potassium hydride(001) slab [Fm-3m], 5.6-Å-thick slab by GGA-PBEsol -> film thickness (nucleus to nucleus) 2.812 Å
YSeH(11-20) slab [P-6m2], 5.7-Å-thick slab by GGA-PBEsol -> film thickness (nucleus to nucleus) 4.061 Å, separation of the closest pair of atoms 2.030 Å
copper hydride (CuH2) [P42/mnm], (100) facet, 10.4-Å-thick slab by DFT-LDA -> film thickness (nucleus to nucleus) 10.25 Å, separation of the closest pair of atoms 1.621 Å
rocksalt rubidium hydride(110) slab [Fm-3m], 12.6-Å-thick slab by GGA-PBEsol -> film thickness (nucleus to nucleus) 10.36 Å, separation of the closest pair of atoms 2.826 Å
ScGaN2 [R-3m], (10-10) surface, 5.4 Å film by GGA-PBE (remark: doubtful: the cells may differ in a second way, such as a distortion that only some of them made, so their differences needn't come from the stated change) -> film thickness (nucleus to nucleus) 7.732 Å
NaBH4 [P42/nmc], (001) surface, 14.5 Å film by GGA-PBEsol -> film thickness (nucleus to nucleus) 13.30 Å, separation of the closest pair of atoms 1.231 Å
bcc elemental potassium(001) slab, 7.8-Å-thick slab by GGA-PBEsol -> film thickness (nucleus to nucleus) 5.348 Å
hcp Cu [P63/mmc], (0001) surface, 8.3 Å film by GGA-PBEsol -> film thickness (nucleus to nucleus) 6.148 Å, separation of the closest pair of atoms 2.509 Å